Calculated properties

Si on Ga's site with added H near the interface of Al2O3 on GaN(0001) (3.5 Å inside GaN from interface 1, Al2O3/GaN on the (0001) Ga face) was studied in r²SCAN (remark: one site in one model; the passivant doesn't stay bonded at the defect; its depth differs with its charge; not checked against measurements), where its binding energy of H relative to an interstitial H 5.1 Å into the GaN, EF at the VBM of GaN (positive = bound) equals 0.18 eV and its dissociation energy to interstitial H 5.1 Å inside the GaN, Fermi level at the middle of the GaN band gap equals 0.18 eV.
Within rev-vdW-DF2, the reaction HfH(cyclo[CCHCHCHCH])(Cp)* → HfH(Cp)* + cyclo[CCHCHCHCH]* on Hf/N-terminated HfN(100) (remark: this method missed its lab check; the saddle has no imaginary mode on a rigid slab) is found to have an activation energy from the adsorbed reactant of 1.58 eV.
Within r²SCAN+rVV10, a free-standing (101) slab of tetragonal (P42/nmc) ZrO2 with 6 cation layers (Miller-indexed on a 3.6 × 3.6 × 5.2 Å cell, no adsorbates, 1 Ta and 1 N on Zr and O sites respectively per 45 Å² cell in the outermost cation layer) (remark: not checked against measurements) is found to have a distance between the closest pair of Ta and N atoms of 1.96 Å and an avg. bond-vector change (far from dopants) of 0.01 Å.
Si3H8* ⟶ SiH3SiH2* + SiH3* on Ru/Si-terminated RuSi(110) with the CsCl structure and an Si areal density of 14.4 per nm² (simulation cell of 0.97 nm² in the surface plane) was studied in harmonic transition-state theory on r²SCAN+rVV10//rev-vdW-DF2 (remark: the same calculation in rev-vdW-DF2 missed its lab check on clean surfaces' barriers; the surface itself rearranges), where its log10 kb (s⁻¹ per site, unit coverages) at 300 °C equals -2.0.
The band of the antisymmetric Si-C stretch of CH3 bonded to Si (mixed with the rock of CH3 bonded to Si; 2 modes per cell) at the reacting site after the step O-H* + SiMe3(NMe2) → O-SiMe3* + HNMe2 on Si(111) with a full monolayer of OH groups in on-top sites (lateral cell size 1.2 nm²) was studied in rev-vdW-DF2 (remark: not checked against measurements; an idealized termination; the product may have lower forms), where its surface-normal component of the infrared intensity per cell equals 0.1 km/mol.
one F atom replacing one O atom in amorphous In-Ga-Zn oxide (In:Ga:Zn atomic ratio 3:1:1) (on O site, pre-defect bond distances 1.87 Å to Ga and 2.18/2.25/2.30 Å to In) was studied in r²SCAN (remark: a learned potential made the glass; not checked against measurements; one site in one model), where its Fermi level, counted upwards from the conduction band minimum, at which the ion takes two electrons and parts into a neutral O vacancy and a distant ion (charge +1) equals 1.05 eV.
Within HISS, a nitrogen dopant on an oxygen site paired with hydrogen in an interstitial position in beta-gallium oxide (O site in a shell of 3 Ga, mean radius 1.87 Å, charge states +1 and 0 with net moments of 1 μB and 0 μB respectively, the 0 state being metastable) (remark: one charge is never the lowest (negative U); such values missed their lab check) is found to have a PL band width W(0 K) for electron capture by the +1 state of 0.59 eV.
An O atom (bonded to C and Si, and to Ti of the surface; one of 2 alike) of intact adsorbed Si(OEt)4 on pristine C54 TiSi2(001) (adsorbate coverage of 0.64 per nm²) was studied in PBEsol ΔSCF on r²SCAN+rVV10 geometries (remark: not checked against measurements; the thin slab distorts; the surface is metastable, as it has a lower form), where its core-level O 1s binding-energy shift (relative to O bonded to C and Si in gaseous Si(OEt)4, after adding the adsorbate-free surface's work function) equals -1.97 eV.
A Ga atom (bonded to 3 N at 1.87 to 1.89 Å and 1 H at 1.95 Å; bonded to the added H; 3.4 Å into the GaN from the interface at the N face (000-1) of GaN) at interstitial H (charge +1; 5.4 Å into the GaN from the interface at the N face (000-1) of GaN) in a stack of Al2SiO5 on (0001) GaN was studied in PBEsol ΔSCF on HSE06 geometries (remark: atoms' shifts narrowly missed their lab check; one small model of the interface), where its Ga 2p core-level shift relative to the same atom in the defect-free structure equals 1.15 eV, its initial-state Ga 2p binding energy shift relative to the same atom in the defect-free structure equals 1.27 eV and its final-state relaxation contribution to the Ga 2p BE shift vs. the same atom with no defect equals -0.12 eV.
thermal ALD of Ir on Ir(211) using sequential pulses of Ir(hfac)(CO)2, O3 and H2 (doses: 10 Pa for 2 s then 100 Pa for 10 s then 100 Pa for 10 s, with 5 s purges, hfac: hexafluoroacetylacetonate) was studied in a mean-field microkinetic model on r²SCAN+rVV10//rev-vdW-DF2 (worse than guessing on published processes) (remark: this model missed its lab check; every site acts as a step edge in the model; the precursor already loosens a ligand as it lands; the model has no sink for the precursor's carbon, so any that stays limits growth; no sign that the precursor is stable), where its upper temperature limit of the ALD window (scanned from 50 to 400 °C) equals 400 °C.
the reaction Ru(Me-amd)2(CO)2* → Ru(Me-amd)2(CO)* + CO* on Ru(10-15) precovered with 1.8 Me-amd per nm² (1.69 nm² cell, Me-amd: N,N'-dimethylacetamidinate) was studied in optB88-vdW//rev-vdW-DF2 (remark: the same calculation in rev-vdW-DF2 missed its lab check on clean surfaces' barriers; any barrier to entering the layer is left out), where its energy of the activated complex relative to the reactant in the gas phase equals -3.50 eV.
Within HSE06 on r²SCAN geometries, an O atom (bonded to 2 Ga and 1 Zn; 3.67 Å from the defect) at interstitial H (charge -1; as a hydroxyl; nearest metals Zn at 2.6 Å, Zn at 2.7 Å, Ga at 2.7 Å, In at 2.8 Å and Ga at 2.9 Å) in a-InGaZnO (In:Ga:Zn = 1:3:2) (remark: such values missed their lab check; a learned potential made the glass; metals trap two of the electrons, and in HSE06 such forms are almost never as stable as charge +1) is found to have a C_Q(¹⁷O) of 6.50 MHz.
the reaction 4 Al(CH3CH(CH2)CH3)3(g) + ZrCpCl3(g) → ZrAl3(s) + AlCl3(g) + 8/3 CH3CH(CH3)CH3(g) + 28/3 CH3C(CH2)CH3(g) + 5/3 CH3CCH(g) + 5/2 H2(g) was studied in rev-vdW-DF2 (remark: this method missed its lab check, putting depositions too far uphill), where its reaction energy (electronic) equals 7.25 eV, its Gibbs reaction energy at 200 °C, all gases at 1 bar each equals -2.65 eV, its Gibbs reaction energy at 300 °C, all gases at 1 bar each equals -4.47 eV and its Gibbs reaction energy at 400 °C, all gases at 1 bar each equals -6.29 eV.
Within rev-vdW-DF2, Al(CH3CH(CH2)CH3)Cp* → Al(CH3CH(CH2)CH3)* + Cp* on Al/Ru-terminated RuAl(110) (* = adsorbed) (remark: this method missed its lab check; an adsorbate's ring lies on the surface, and has nearly left its metal) is found to have an activation energy from the adsorbed reactant of 0.11 eV.
C on Si's site near the interface of nitrided SiO2 on the polar faces of 4H-SiC (0.7 Å into the 4H-SiC from interface 1, the Si face, (0001), of 4H-SiC against nitrided SiO2, at a site bonded to 3 C + 1 N) was studied in HISS (remark: one site in one model; one charge is only metastable; the same calculation in HSE06 missed its lab check), where its position of the +2/+1 charge transition level relative to the valence-band maximum of 4H-SiC equals -0.45 eV.
gaseous HfCp(OH) (name: (cyclopentadienyl)(hydroxo)hafnium) was studied in G0W0@ωB97X-D3(BJ)//ωB97X-D3(BJ) (remark: not checked against measurements; spin-contaminated), where its ionization energy of occupied level 1, counted from the highest, degenerate levels grouped equals 6.1 eV, its ionization energy of occupied level 2, counted from the highest, degenerate levels grouped equals 9.2 eV, its ionization energy of occupied level 3, counted from the highest, degenerate levels grouped equals 11.7 eV, its ionization energy of occupied level 4, counted from the highest, degenerate levels grouped equals 13.3 eV, its ionization energy of occupied level 5, counted from the highest, degenerate levels grouped equals 13.4 eV and its ionization energy of occupied level 6, counted from the highest, degenerate levels grouped equals 13.9 eV.